- SrHfZn4Sb4 (P2/m): PBEsol energy of formation -0.2 eV/atom
- WMoTe$_{3}$S, 2D sheet: rSCAN (remark: doubtful: it includes the strain energy of another functional's geometry) energy of formation -0.4 eV/atom
- Mn$_{3}$Ir (P6$_{3}$/mmc, No. 194), (0001) face, 5.9 Å film: LDA (remark: doubtful) mean distance to the nearest neighbour 2.374 Å, distance between the film's outermost nuclei 3.876 Å, shortest distance between two atoms 2.341 Å
- NaSnSb (P6$_{3}$mc, No. 186), Se-for-Sb substitution (Se$_{Sb}$), 1 in 8: r2SCAN (remark: doubtful) substitution energy -0.4 eV